Simulation summary

Task: estimate the r²SCAN+rVV10 result for an F atom (bonded to Ti of the surface; one of 3 alike) of reacted ClF3 (split into Cl (on Ti) and 3 × F (on Ti)) on clean C54 TiSi2(001) surface (adsorbed at an areal density of 0.64/nm²) (remark: the thin slab distorts; the surface is metastable, as it has a lower form; other products may be lower).
Answer: F–Ti bond length to the surface 1.79 Å and Δz above the uppermost heavy atom of the adsorbate-free surface 1.9 Å

Task: estimate the r²SCAN+rVV10 result for an F atom (bonded to Ti of the surface; one of 2 alike) of reacted SF6 (split into F4S (with no bond to the surface) and 2 × F (on Ti)) on (111) face of TiN with a full O adlayer, one-third H-capped, occupying the positions of the missing next N layer (adsorbed at an areal density of 1.08/nm²) (remark: an idealized termination; other products may be lower).
Answer: F–Ti bond length to the surface 1.81 Å and Δz above the uppermost heavy atom of the adsorbate-free surface 2.4 Å